Simulation summary

At the PBEsol+D3(BJ) level, monoclinic K2PbSeTe(010) (space group P21/m, No. 11) (13.5 Å thick layer) shows a VBM depth below vacuum of 4.04 eV. At the r²SCAN level, a (100)-oriented surface of orthorhombic ZnO (zinc oxide) (space group Pbca, No. 61) (8.2 Å thick layer) shows a VBM depth below vacuum of 5.68 eV. As measured, ZnO (P63mc) has an ionisation energy of 7.82 eV (photothreshold). According to HSE06+D3, a 2D sheet of rhombohedral ScBiTe3 (space group R3m, No. 160) (number of layers: 1) (remark: doubtful) has a VBM depth below vacuum of 6.35 eV. At the r²SCAN level, orthorhombic RhAsS(010) (space group Pca21, No. 29) (11.5 Å thick layer) shows a VBM depth below vacuum of 5.08 eV. According to TASK, tetragonal InAl4PSb4(100) (space group I-4, No. 82) (9.6 Å thick layer) has a VBM depth below vacuum of 5.04 eV. At the optB88-vdW level, a thin (110)-oriented layer of TiNiGe (thickness t ≈ 8 Å (ordered-cell indices), Si substitution at the outermost Ge sites) shows a VBM depth below vacuum of 3.84 eV. At the r2SCAN+rVV10 level, a 2D sheet of monoclinic Sn2Ge2S3Se5 (space group Pm, No. 6) (thickness of 3 layers) (remark: doubtful) shows a VBM depth below vacuum of 6.37 eV. At the r²SCAN level, rhombohedral Na5HCl4(11-20) (space group R-3m, No. 166) (3.9 Å thick layer) shows a VBM depth below vacuum of 5.25 eV. According to r²SCAN, monoclinic Ba2TaN3(001) (space group C2/c, No. 15) (13.2 Å thick layer) has a VBM depth below vacuum of 3.63 eV. At the LDA level, a 2D sheet of monoclinic Sr2SnI6 (space group C2/m, No. 12) (number of layers: 1) shows a VBM depth below vacuum of 6.35 eV. At the PBEsol level, trigonal Ra2SrPo3(10-10) (space group P-3m1, No. 164) (13.1 Å thick layer) (remark: doubtful: the cell's symmetry or starting geometry may have kept it from a lower structure) shows a VBM depth below vacuum of 3.76 eV. According to r2SCAN+D3(BJ), a 2D sheet of rhombohedral Pt3TeS4Se (space group R3, No. 146) (number of layers: 1) (remark: doubtful) has a VBM depth below vacuum of 5.68 eV. According to PBEsol, monoclinic Ga5AlP4As2(010) (space group Cm, No. 8) (5.8 Å thick layer) has a VBM depth below vacuum of 5.41 eV. At the HSE06+D3(BJ) level, a sheet of Al2Se3 (space group P3m1) (1 layer) (remark: doubtful) shows a VBM depth below vacuum of 7.13 eV. At the HSE12 level, monoclinic Cu2CdIn2Se5(010) (space group Cm, No. 8) (6.2 Å thick layer) shows a VBM depth below vacuum of 5.09 eV. According to PBEsol+D3(BJ), monoclinic GaAlSSe2(010) (space group Cc, No. 9) (23.0 Å thick layer) has a VBM depth below vacuum of 5.74 eV.